First-principles data

Task: estimate the AM05 result for neutral iridium on the nickel site (site 3 of 3) in Ti4IrNi3Si4 [Pm] (24-atom supercell, elemental reference states) (remark: doubtful: it includes the strain energy of another functional's geometry).
Answer: defect formation enthalpy ΔHf -0.3 eV

Q: What does vdW-DF-cx give for a copper atom occupying a zinc lattice site in cubic perovskite KZnF3 (site fraction 1/8)?
A: The net magnetic moment of the simulation cell (spin only) is 1 Bohr magnetons and the maximum local spin moment is 0.680 Bohr magnetons.

Q: What does r2SCAN meta-GGA give for the (0001) surface of Bi2O3 [R-3c] (6.9 Å thin film)?
A: The ionisation energy is 4.2 eV.

Task: estimate the PET-OMat-S (machine-learned potential) result for a neutral interstitial hydrogen atom in Ge3STe2 [Cm] (24-atom supercell, elemental reference states).
Answer: defect formation enthalpy ΔHf 0.8 eV